In2Al3P5 in Cm, Cd substituting for Al (site 2 of 3), 1 in 9; r2SCAN+D4 (remark: doubtful: it includes the strain energy of another functional's geometry); substitution energy: 2.09 eV
In6AlPSb6 in P1, Cd substituting for In (site 3 of 3), 1 in 12; DFT-LDA (remark: doubtful: it includes the strain energy of another functional's geometry); substitution energy: 0.53 eV
Mn2Fe9Co5 in P4/mmm, Au substituting for Co (site 3 of 3), 1 in 10; r²SCAN (remark: doubtful: it includes the strain energy of another functional's geometry); substitution energy: 1.25 eV
blue gold (AuIn₂), rhodium-for-indium substitution (RhIn), 1 out of 16; r²SCAN (remark: doubtful); substitution energy: 1.24 eV
SrSnO3 in Imma, Rb substituting for Sr, 1 in 6; SCAN (remark: doubtful: it includes the strain energy of another functional's geometry); substitution energy: 5.29 eV
NiAs-type TiSe in P63/mmc, Cu substituting for Ti, 1 in 18; r²SCAN; substitution energy: 1.81 eV
CoCu7 in P2/m, Ni substituting for Cu (site 4 of 5), 1 in 28; r2SCAN+rVV10 (remark: doubtful: it includes the strain energy of another functional's geometry); substitution energy: -0.02 eV
CoO₂Pd delafossite, niobium-for-palladium substitution (NbPd), 1 out of 7; r2SCAN+rVV10; substitution energy: -1.74 eV
rhombohedral C₅Mo₂Si₂Ti in R3m, rhombohedral, tantalum-for-titanium substitution (TaTi), 1 out of 4; r²SCAN; substitution energy: 0.48 eV
orthorhombic Bi₄HfZr₃ in Pmmn, orthorhombic, sodium-for-hafnium substitution (NaHf), 1 out of 4; BEEF-vdW (remark: doubtful: it includes the strain energy of another functional's geometry); substitution energy: 0.77 eV
monoclinic Ca₂NiSn₂ in C2/m, monoclinic, aluminum-for-tin substitution (AlSn) (9-fold site), 1 out of 12; GGA-PBEsol; substitution energy: 1.04 eV
Y2Rh3Ge in R-3m, La substituting for Y, 1 in 8; DFT-LDA (remark: doubtful: it includes the strain energy of another functional's geometry); substitution energy: 0.34 eV
cubic CoIr₇ in Fm-3m, cubic, copper-for-cobalt substitution (CuCo), 1 out of 4; r²SCAN; substitution energy: 0.33 eV
tetragonal As₅La₈P in I-4, tetragonal, potassium-for-lanthanum substitution (KLa) (9-fold site), 1 out of 16; PET-OMat-S (machine-learned potential); substitution energy: 1.39 eV
tetragonal NpSi₃ in P4/mmm, tetragonal, titanium-for-neptunium substitution (TiNp), 1 out of 8; GAM; substitution energy: 1.72 eV
W2B in I4/mcm, Zn substituting for W, 1 in 16; DFT-LDA (remark: doubtful: it includes the strain energy of another functional's geometry); substitution energy: 1.39 eV
tetragonal BiInPt₅ in P4/mmm, tetragonal, tin-for-bismuth substitution (SnBi), 1 out of 4; r²SCAN; substitution energy: -1.08 eV
Mg2Ag5Cu in Pbam, Au substituting for Mg, 1 in 8; MACE-MPA-0 (machine-learned potential); substitution energy: 0.41 eV
cubic Ac₂AlO₆V in Fm-3m, cubic, cadmium-for-aluminum substitution (Cd_Al), 1 out of 4; GGA-PBEsol; substitution energy: 6.20 eV
hexagonal Al₅W in P6₃22, hexagonal, rhodium-for-tungsten substitution (RhW), 1 out of 8; GGA-PBEsol (remark: doubtful); substitution energy: -0.84 eV
ScSe₃Si, thallium-for-silicon substitution (TlSi) in a sheet, 1 out of 8; HSE; substitution energy: 2.22 eV
trigonal Fe₃O₁₄SbSi₂Sr₃ in P321, trigonal, zinc-for-iron substitution (ZnFe), 1 out of 6; HSE (remark: not the ground state); substitution energy: 2.85 eV
rhombohedral CuK₅Sb₂ in R-3m, rhombohedral, nickel-for-copper substitution (NiCu), 1 out of 4; GGA-PBEsol; substitution energy: 0.77 eV
triclinic BiSbSe₂Te in P-1, triclinic, bromine-for-selenium substitution (BrSe) (next to 2 Bi and 1 Sb), 1 out of 12; DFT-LDA (remark: doubtful: it includes the strain energy of another functional's geometry); substitution energy: -0.37 eV
orthorhombic Ba₂Ge₃PdZn₄ in C222, orthorhombic, gallium-for-zinc substitution (GaZn) (site 3 of 3), 1 out of 12; GGA-PBEsol; substitution energy: -0.28 eV
monoclinic Ba₂Sb₄Sn₂Sr in C2/m, monoclinic, germanium-for-antimony substitution (GeSb) (7-fold site), 1 out of 16; HSE; substitution energy: 0.35 eV
tetragonal HfInTi₂ in P4/mmm, tetragonal, zinc-for-indium substitution (ZnIn), 1 out of 8; r²SCAN; substitution energy: 0.38 eV
tetragonal Ru₂SnU₂ in P4/mbm, tetragonal, lead-for-tin substitution (PbSn), 1 out of 6; PET-OMat-S (machine-learned potential); substitution energy: 0.84 eV
hexagonal BNbNi in P-62m, hexagonal, iron-for-nickel substitution (FeNi), 1 out of 9; GGA-PBEsol; substitution energy: -0.08 eV
tetragonal MnSn₂ in I4/mcm, tetragonal, tantalum-for-tin substitution (TaSn), 1 out of 16; r²SCAN (remark: doubtful); substitution energy: 0.79 eV
Mg2TaPd9 in P4/mmm, Cd substituting for Mg, 1 in 8; rev-vdW-DF2 (remark: doubtful: it includes the strain energy of another functional's geometry); substitution energy: 0.79 eV
orthorhombic Pd₂Pt₅Zn in Pbam, orthorhombic, silver-for-palladium substitution (AgPd), 1 out of 8; MACE-MPA-0 (machine-learned potential); substitution energy: 0.37 eV